Calculated properties

B2GP-PLYP-D3(BJ)//ωB97X-D3(BJ) predicts that the gas-phase ion-pair formation e⁻ + Co(CO)(NO)(PMe3) → Co(CO)(PMe3)⁺ + NO⁻ + e⁻ (remark: not checked against measurements) has a minimum energy thermochemically required for the reaction at 0 K of 7.14 eV.
ωB97M-V//ωB97X-D3(BJ) gives the gas-phase dissociative ionization e⁻ + LaCp2(SH) → LaCp2⁺ + SH + 2 e⁻ (remark: not checked against measurements) a minimum energy thermochemically required for the reaction at 0 K of 8.67 eV.
B2GP-PLYP-D3(BJ)//ωB97X-D3(BJ) predicts that the gas-phase dissociative electron attachment e⁻ + SbMe2(NEt2) → SbMe(NEt2) + CH3⁻ (remark: not checked against measurements) has a minimum energy thermochemically required for the reaction at 0 K of 2.40 eV.
CCSD(T)//ωB97X-D3(BJ) predicts that the gas-phase dissociative electron attachment e⁻ + FeI2(CO)2 → FeI2(CO)⁻ + CO (remark: not checked against measurements; a ground state's spin is unsure) has a minimum energy thermochemically required for the reaction at 0 K of -2.20 eV.
B2GP-PLYP-D3(BJ)//ωB97X-D3(BJ) gives e⁻ + Nb(t-Bu)F₄ → [Nb(t-Bu)F₄]⁻* → NbF₄ + t-Bu⁻, gas phase (remark: not checked against measurements) a minimum energy thermochemically required for the reaction at 0 K of 2.25 eV.
B2GP-PLYP-D3(BJ)//ωB97X-D3(BJ) predicts that the gas-phase dissociative electron attachment e⁻ + Te(OH)(OtBu) → Te(OH) + OtBu⁻ (remark: not checked against measurements) has a minimum energy thermochemically required for the reaction at 0 K of 0.68 eV.
r²SCAN-D4//ωB97X-D3(BJ) gives the gas-phase dissociative electron attachment e⁻ + La(NH2)(NEtMe)2 → La(NH2)(NEtMe)⁻ + NEtMe (remark: not checked against measurements) a minimum energy thermochemically required for the reaction at 0 K of 2.75 eV.
PBE0-D3(BJ)//ωB97X-D3(BJ) gives the gas-phase dissociative electron attachment e⁻ + Sc(NEtMe)2(OH) → Sc(NEtMe)(OH) + NEtMe⁻ (remark: not checked against measurements) a minimum energy thermochemically required for the reaction at 0 K of 3.05 eV.